compound  symmetry  method  result
AuO  P4_2/mmc  HSE  min. optical phonon freq. at Γ (imag. as negative) 108.1 cm-1
Ba3GaO4F  I4/mcm  GGA-PBEsol  min. optical phonon freq. at Γ (imag. as negative) 37.26 cm-1; mean high-frequency relative permittivity 3.981; n_avg (long-wavelength limit, mean over directions) 1.995; optical anisotropy Δn (n_e − n_o) 0.008
BClBrI  P21/m  HSE06+D3  min. optical phonon freq. at Γ (imag. as negative) 13.74 cm-1
SrMgIn2Al  I-4m2  GGA-PBEsol  min. optical phonon freq. at Γ (imag. as negative) 63.48 cm-1; phonon contribution to the basal-plane electrical resistivity at room temperature 13.79 μΩ·cm; ρ_ph(300 K) along c 35.52 μΩ·cm; electron-phonon coupling strength λ 0.267; 300 K electron mean free path 14.50 nm